Calculated properties

Calculations on Sb substituting for W in WO3 (space group P21/c, No. 14) with DD-RSH-CAM (remark: this method missed its lab check on levels) yield a zero phonon line (electron capture at charge 0) of 2.08 eV, a relaxation energy (electron capture at charge 0) of 1.65 eV, a mean phonon energy (electron capture at charge 0) of 56 meV, a lower bound on the Huang Rhys factor (electron capture at charge 0) of 29.3 and a classical barrier to nonradiative capture (electron capture at charge 0) of 0.03 eV.

Calculations on Be substituting for Ta in B-Ta2O5 with r²SCAN with HSE06 band edges (remark: a charge may not be stable) yield a zero phonon line (electron capture at charge +1) of 3.31 eV, a relaxation energy (electron capture at charge +1) of 2.84 eV, a mean phonon energy (electron capture at charge +1) of 46 meV, a lower bound on the Huang Rhys factor (electron capture at charge +1) of 62.0 and a classical barrier to nonradiative capture (electron capture at charge +1) of 0.02 eV.

With r²SCAN with HSE06 band edges, we obtain for Ti substituting for Y in yttrium aluminum garnet (Y3Al5O12) (remark: this method missed its lab check on levels) a zero phonon line (hole capture at charge 0) of 3.30 eV, a relaxation energy (hole capture at charge 0) of 0.92 eV, a mean phonon energy (hole capture at charge 0) of 67 meV, a lower bound on the Huang Rhys factor (hole capture at charge 0) of 13.7, a classical barrier to nonradiative capture (hole capture at charge 0) of 1.55 eV and an emission width at 300 K (hole capture at charge 0) of 0.63 eV.

With r²SCAN with HSE06 band edges, we obtain for an interstitial C atom in ordered Ge0.25Si0.75 (space group P-4m2, No. 115) (chemically ordered alloy) (remark: a lower state may be missing; this method missed its lab check on levels) a zero phonon line (electron capture at charge +1) of 0.67 eV, a relaxation energy (electron capture at charge +1) of 0.09 eV, a mean phonon energy (electron capture at charge +1) of 55 meV, a lower bound on the Huang Rhys factor (electron capture at charge +1) of 1.6, a classical barrier to nonradiative capture (electron capture at charge +1) of 0.93 eV and an emission width at 300 K (electron capture at charge +1) of 0.19 eV.

Calculations on La substituting for Ti in tausonite (SrTiO3) with r²SCAN with HSE06 band edges (remark: this method missed its lab check on levels) yield a zero phonon line (electron capture at charge 0) of 2.63 eV, a relaxation energy (electron capture at charge 0) of 1.34 eV, a mean phonon energy (electron capture at charge 0) of 63 meV, a lower bound on the Huang Rhys factor (electron capture at charge 0) of 21.4, a classical barrier to nonradiative capture (electron capture at charge 0) of 0.31 eV and an emission width at 300 K (electron capture at charge 0) of 0.75 eV.

With DD-RSH-CAM, we obtain for Pt substituting for Al in ordered Ga0.125Al0.875N (space group Cm, No. 8) (atomically ordered alloy, substitution at the 2a Wyckoff site, 4 neighbouring N atoms, average site–N distance 1.90 Å) a zero phonon line (hole capture at charge -1) of 3.33 eV, a relaxation energy (hole capture at charge -1) of 0.74 eV, a mean phonon energy (hole capture at charge -1) of 65 meV, a lower bound on the Huang Rhys factor (hole capture at charge -1) of 11.5, a classical barrier to nonradiative capture (hole capture at charge -1) of 2.25 eV and an emission peak if radiative (hole capture at charge -1) of 2.58 eV.

With r²SCAN with HSE06 band edges, we obtain for Bi substituting for Ga in GaAs a zero phonon line (hole capture at charge 0) of 0.77 eV.

Calculations on Co substituting for Mg in MgO with DFT-HSE06 (remark: this method missed its lab check on levels) yield a zero phonon line (hole capture at charge -1) of 5.10 eV, a relaxation energy (hole capture at charge -1) of 1.25 eV, a mean phonon energy (hole capture at charge -1) of 75 meV, a lower bound on the Huang Rhys factor (hole capture at charge -1) of 16.7, a classical barrier to nonradiative capture (hole capture at charge -1) of 2.95 eV and an emission peak if radiative (hole capture at charge -1) of 3.85 eV.

With r²SCAN with HSE06 band edges + a polaron self-interaction correction, we obtain for Na substituting for Ga in β-Ga2O3 (4i Wyckoff site, 6 O neighbours, mean distance 1.99 Å) a zero phonon line (electron capture at charge -1) of 2.30 eV, a relaxation energy (electron capture at charge -1) of 1.07 eV, a mean phonon energy (electron capture at charge -1) of 55 meV, a lower bound on the Huang Rhys factor (electron capture at charge -1) of 19.4, a classical barrier to nonradiative capture (electron capture at charge -1) of 0.35 eV and an emission width at 300 K (electron capture at charge -1) of 0.64 eV.

With r²SCAN with HSE06 band edges, we obtain for Co substituting for Al in AlAs (remark: this method missed its lab check on levels) a zero phonon line (electron capture at charge 0) of 1.46 eV, a relaxation energy (electron capture at charge 0) of 0.17 eV, a mean phonon energy (electron capture at charge 0) of 38 meV, a lower bound on the Huang Rhys factor (electron capture at charge 0) of 4.5, a classical barrier to nonradiative capture (electron capture at charge 0) of 2.42 eV and an emission width at 300 K (electron capture at charge 0) of 0.24 eV.

Calculations on a substitutional Be dopant in C (space group Fd-3m, No. 227) with DFT-HSE06 yield a zero phonon line (electron capture at charge -1) of 3.15 eV, a relaxation energy (electron capture at charge -1) of 0.30 eV, a mean phonon energy (electron capture at charge -1) of 136 meV, a lower bound on the Huang Rhys factor (electron capture at charge -1) of 2.2, a classical barrier to nonradiative capture (electron capture at charge -1) of 6.89 eV and an emission peak if radiative (electron capture at charge -1) of 2.85 eV.

With DFT-HSE06, we obtain for Ti substituting for Cd in wurtzite CdSe (space group P63mc, No. 186) (remark: this method missed its lab check on levels) a zero phonon line (electron capture at charge +2) of 1.14 eV, a relaxation energy (electron capture at charge +2) of 0.39 eV, a mean phonon energy (electron capture at charge +2) of 25 meV, a lower bound on the Huang Rhys factor (electron capture at charge +2) of 15.8, a classical barrier to nonradiative capture (electron capture at charge +2) of 0.36 eV and an emission peak if radiative (electron capture at charge +2) of 0.75 eV.

Calculations on W on Zr's site in ZrO2 (space group P42/nmc) with DD-RSH-CAM yield a zero phonon line (hole capture at charge +1) of 3.96 eV, a relaxation energy (hole capture at charge +1) of 1.23 eV, a mean phonon energy (hole capture at charge +1) of 76 meV, a lower bound on the Huang Rhys factor (hole capture at charge +1) of 16.2, a classical barrier to nonradiative capture (hole capture at charge +1) of 1.52 eV and an emission peak if radiative (hole capture at charge +1) of 2.73 eV.

Calculations on interstitial B in wurtzite GaN (space group P63mc) with r²SCAN with HSE06 band edges (remark: a lower state may be missing; a charge may not be stable) yield a zero phonon line (hole capture at charge 0) of 2.87 eV, a relaxation energy (hole capture at charge 0) of 1.18 eV, a mean phonon energy (hole capture at charge 0) of 73 meV, a lower bound on the Huang Rhys factor (hole capture at charge 0) of 16.1, a classical barrier to nonradiative capture (hole capture at charge 0) of 0.60 eV and an emission width at 300 K (hole capture at charge 0) of 0.73 eV.

With r²SCAN with HSE06 band edges, we obtain for an interstitial C atom in GaP (remark: a lower state may be missing) a zero phonon line (electron capture at charge +1) of 1.32 eV, a relaxation energy (electron capture at charge +1) of 0.79 eV and an emission width at 300 K (electron capture at charge +1) of 0.48 eV.

With DD-RSH-CAM, we obtain for Ni substituting for B in zinc-blende BP (space group F-43m, No. 216) (remark: this method missed its lab check on levels) a zero phonon line (electron capture at charge 0) of 0.98 eV, a relaxation energy (electron capture at charge 0) of 0.13 eV, a mean phonon energy (electron capture at charge 0) of 81 meV, a lower bound on the Huang Rhys factor (electron capture at charge 0) of 1.6, a classical barrier to nonradiative capture (electron capture at charge 0) of 1.37 eV and an emission peak if radiative (electron capture at charge 0) of 0.85 eV.

Calculations on Mo on Al's site in ScAl7N8 (space group Cm) (an ordered alloy, on the 2a site with 4 N neighbours at a mean 1.91 Å) with DFT-HSE06 yield a zero phonon line (hole capture at charge 0) of 3.49 eV, a relaxation energy (hole capture at charge 0) of 0.88 eV, a mean phonon energy (hole capture at charge 0) of 74 meV, a lower bound on the Huang Rhys factor (hole capture at charge 0) of 11.9, a classical barrier to nonradiative capture (hole capture at charge 0) of 1.94 eV and an emission peak if radiative (hole capture at charge 0) of 2.61 eV.

With DD-RSH-CAM, we obtain for Li on Si's site in 3C-SiC (space group F-43m) a zero phonon line (hole capture at charge -1) of 1.41 eV, a relaxation energy (hole capture at charge -1) of 0.36 eV, a mean phonon energy (hole capture at charge -1) of 74 meV, a lower bound on the Huang Rhys factor (hole capture at charge -1) of 4.9, a classical barrier to nonradiative capture (hole capture at charge -1) of 0.76 eV and an emission peak if radiative (hole capture at charge -1) of 1.05 eV.

With r²SCAN with HSE06 band edges, we obtain for vanadium (V, which isn't a vacancy) on Ti's site in anatase TiO2 (space group I41/amd) (remark: this method missed its lab check on levels) a zero phonon line (hole capture at charge 0) of 2.50 eV, a relaxation energy (hole capture at charge 0) of 0.75 eV, a mean phonon energy (hole capture at charge 0) of 89 meV, a lower bound on the Huang Rhys factor (hole capture at charge 0) of 8.5, a classical barrier to nonradiative capture (hole capture at charge 0) of 1.02 eV and an emission width at 300 K (hole capture at charge 0) of 0.63 eV.

Calculations on Sb substituting for Si in Si2CN4 (space group Aea2, No. 41) with DFT-HSE06 (remark: a charge may not be stable; this method missed its lab check on levels) yield a zero phonon line (electron capture at charge 0) of 3.67 eV, a relaxation energy (electron capture at charge 0) of 1.17 eV, a mean phonon energy (electron capture at charge 0) of 93 meV, a lower bound on the Huang Rhys factor (electron capture at charge 0) of 12.6, a classical barrier to nonradiative capture (electron capture at charge 0) of 1.33 eV and an emission peak if radiative (electron capture at charge 0) of 2.50 eV.

With DD-RSH-CAM, we obtain for Ge substituting for Zn in ZnSe (remark: a charge may not be stable) a zero phonon line (electron capture at charge +2) of 1.57 eV, a relaxation energy (electron capture at charge +2) of 0.61 eV, a mean phonon energy (electron capture at charge +2) of 25 meV, a lower bound on the Huang Rhys factor (electron capture at charge +2) of 24.7, a classical barrier to nonradiative capture (electron capture at charge +2) of 0.37 eV and an emission peak if radiative (electron capture at charge +2) of 0.96 eV.

With DD-RSH-CAM, we obtain for Au substituting for Ga in CuAu-ordered Ga0.5Al0.5As (chemically ordered alloy) a zero phonon line (electron capture at charge -1) of 1.02 eV, a relaxation energy (electron capture at charge -1) of 0.13 eV, a mean phonon energy (electron capture at charge -1) of 32 meV, a lower bound on the Huang Rhys factor (electron capture at charge -1) of 4.2, a classical barrier to nonradiative capture (electron capture at charge -1) of 1.45 eV and an emission peak if radiative (electron capture at charge -1) of 0.88 eV.

With DD-RSH-CAM, we obtain for N on S's site in wurtzite CdS (space group P63mc) (remark: this method missed its lab check on levels) a zero phonon line (electron capture at charge 0) of 1.64 eV, a relaxation energy (electron capture at charge 0) of 0.84 eV, a mean phonon energy (electron capture at charge 0) of 24 meV, a lower bound on the Huang Rhys factor (electron capture at charge 0) of 34.2, a classical barrier to nonradiative capture (electron capture at charge 0) of 0.19 eV and an emission peak if radiative (electron capture at charge 0) of 0.81 eV.

Calculations on Sc substituting for B in h-BN with DFT-HSE06 yield a zero phonon line (hole capture at charge -1) of 5.01 eV, a relaxation energy (hole capture at charge -1) of 0.96 eV, a mean phonon energy (hole capture at charge -1) of 109 meV, a lower bound on the Huang Rhys factor (hole capture at charge -1) of 8.8, a classical barrier to nonradiative capture (hole capture at charge -1) of 4.24 eV and an emission peak if radiative (hole capture at charge -1) of 4.05 eV.

With DFT-HSE06, we obtain for Ru substituting for Ti in Pb2ZrTiO6 (space group R3m, No. 160) a zero phonon line (hole capture at charge -1) of 2.09 eV, a relaxation energy (hole capture at charge -1) of 0.76 eV, a mean phonon energy (hole capture at charge -1) of 74 meV, a classical barrier to nonradiative capture (hole capture at charge -1) of 0.59 eV, an emission peak if radiative (hole capture at charge -1) of 1.34 eV and an emission width at 300 K (hole capture at charge -1) of 0.59 eV.

Calculations on interstitial W in tetragonal PbTiO3 (space group P4mm) with r²SCAN with HSE06 band edges (remark: a lower state may be missing; an unsure finite-size correction; the guest may have taken a host atom's site) yield a zero phonon line (hole capture at charge +5) of 1.73 eV, a relaxation energy (hole capture at charge +5) of 0.88 eV, a mean phonon energy (hole capture at charge +5) of 67 meV, a lower bound on the Huang Rhys factor (hole capture at charge +5) of 13.1, a classical barrier to nonradiative capture (hole capture at charge +5) of 0.21 eV and an emission width at 300 K (hole capture at charge +5) of 0.62 eV.

With DD-RSH-CAM, we obtain for an interstitial O atom in rutile MgF2 (remark: a lower state may be missing; this method missed its lab check on levels) a zero phonon line (hole capture at charge -1) of 7.92 eV, a relaxation energy (hole capture at charge -1) of 4.66 eV, a mean phonon energy (hole capture at charge -1) of 45 meV, a lower bound on the Huang Rhys factor (hole capture at charge -1) of 103.4, a classical barrier to nonradiative capture (hole capture at charge -1) of 0.57 eV and an emission peak if radiative (hole capture at charge -1) of 3.26 eV.

With DD-RSH-CAM, we obtain for Zn substituting for W in tungstenite (WS2) (space group P63/mmc, No. 194) (remark: a lower state may be missing) a zero phonon line (hole capture at charge -2) of 1.08 eV, a relaxation energy (hole capture at charge -2) of 0.06 eV, an emission peak if radiative (hole capture at charge -2) of 1.02 eV and an emission width at 300 K (hole capture at charge -2) of 0.13 eV.

With r²SCAN with HSE06 band edges, we obtain for interstitial As in rhombohedral YOF (space group R-3m) (remark: a lower state may be missing) a zero phonon line (hole capture at charge -1) of 3.48 eV, a relaxation energy (hole capture at charge -1) of 1.25 eV, a mean phonon energy (hole capture at charge -1) of 45 meV, a classical barrier to nonradiative capture (hole capture at charge -1) of 0.99 eV and an emission width at 300 K (hole capture at charge -1) of 0.67 eV.

With r²SCAN+rVV10 with HSE06 band edges, we obtain for P substituting for Mo in 2H-MoSe2 (remark: a less sure level; this method missed its lab check on levels) a zero phonon line (electron capture at charge 0) of 0.88 eV, a relaxation energy (electron capture at charge 0) of 0.04 eV and an emission width at 300 K (electron capture at charge 0) of 0.11 eV.

Calculations on an interstitial B atom in AlN with r²SCAN with HSE06 band edges (remark: a lower state may be missing) yield a zero phonon line (electron capture at charge +2) of 2.97 eV, a relaxation energy (electron capture at charge +2) of 1.34 eV and an emission width at 300 K (electron capture at charge +2) of 0.78 eV.

With DFT-HSE06, we obtain for Cd on Si's site in α-Si3N4 (space group P31c) (on the 6c site with 4 N neighbours at a mean 1.73 Å) a zero phonon line (electron capture at charge -1) of 4.68 eV, a relaxation energy (electron capture at charge -1) of 0.84 eV, a mean phonon energy (electron capture at charge -1) of 94 meV, a lower bound on the Huang Rhys factor (electron capture at charge -1) of 9.0, a classical barrier to nonradiative capture (electron capture at charge -1) of 4.37 eV and an emission peak if radiative (electron capture at charge -1) of 3.83 eV.